According to PBE0-D3(BJ)/SMD//B3LYP-D4, the oxidation of the Si–Si bond in the silicon cluster model SiH(SiH₃)F-SiH₃ by ClO⁻ in aqueous solution (3 further explicit waters, etchant at 1 mol/L, multistep oxidation) (remark: this method missed its lab check; only the oxidant's O transfer was searched, and its Cl transfer may be much faster) has a Gibbs free energy barrier at 25 °C (largest rise from the reactants or any preceding minimum) of 37.4 kJ mol⁻¹ and a log10 of the Eyring rate constant per bond (s⁻¹) at 25 °C and 1 M etchant of 6.2. According to r²SCAN, an In atom (bonded to 5 O; 2.54 Å from the defect) at interstitial H (charge -1; as a hydroxyl; nearest metals In at 2.5 Å, In at 2.5 Å, In at 2.5 Å, Ga at 2.9 Å and Ga at 3.1 Å) in amorphous oxide of In and Ga in the atomic ratio 1:2 (remark: such values missed their lab check, which had only other elements; a learned potential made the glass; metals trap two of the electrons, and in HSE06 such forms are almost never as stable as charge +1; includes a lasting rearrangement of the glass) has a nuclear quadrupole interaction constant C_Q(¹¹⁵In) of 186 MHz and a quadrupole asymmetry parameter η of 0.58.